Calculated properties

indium gallium oxide (amorphous, 3 In per 1 Ga), In atom (bonded to 5 O and 1 H; to 6 O without the defect; 2.36 Å from the defect) at an O vacancy holding one H (charge +1; as H on metal; the missing O was bonded to 3 In and 1 Ga; nearest metals In at 2.0 Å, In at 2.4 Å, Ga at 2.5 Å, In at 2.6 Å and In at 2.8 Å) by DFT (r2SCAN) (remark: such values missed their lab check, which had only other elements; a learned potential made the glass; includes a lasting rearrangement of the glass) -> quadrupole coupling C_Q of ¹¹⁵In 247 MHz, field-gradient asymmetry η 0.35
amorphous In-Ga-Zn-O (In:Ga:Zn = 3:2:1), In atom (bonded to 5 O; 3.70 Å from the defect) at an O vacancy holding one H (charge -1; as H on metal; the missing O was bonded to 1 In, 1 Ga and 2 Zn; nearest metals Ga at 1.8 Å, Zn at 1.8 Å, In at 2.4 Å, Zn at 2.4 Å and Ga at 2.6 Å) by LAK on r2SCAN geometries (remark: such values missed their lab check, which had only other elements; a learned potential made the glass; it may ionize in a larger cell; metals trap two of the electrons, and in HSE06 such forms are almost never as stable as charge +1) -> quadrupole coupling C_Q of ¹¹⁵In 125 MHz
amorphous In-Ga-Zn-O (In:Ga:Zn = 10:1:1), In atom (bonded to 5 O at 2.09 to 2.21 Å), quenched structure 7, no defects by DFT (r2SCAN) (remark: such values missed their lab check, which had only other elements; a learned potential made the glass; the sign means little, as η is near 1) -> quadrupole coupling C_Q of ¹¹⁵In 82 MHz, field-gradient asymmetry η 0.94
indium gallium oxide (amorphous, 2 In per 1 Ga), In atom (bonded to 5 O and 1 H; to 6 O without the defect; 2.20 Å from the defect) at an O vacancy holding one H (charge -1; as H on metal; the missing O was bonded to 1 In and 2 Ga; nearest metals Ga at 1.8 Å, Ga at 2.0 Å, In at 2.4 Å, Ga at 2.8 Å and In at 3.1 Å) by LAK on r2SCAN geometries (remark: such values missed their lab check, which had only other elements; a learned potential made the glass; it may ionize in a larger cell; metals trap two of the electrons, and in HSE06 such forms are almost never as stable as charge +1) -> quadrupole coupling C_Q of ¹¹⁵In 139 MHz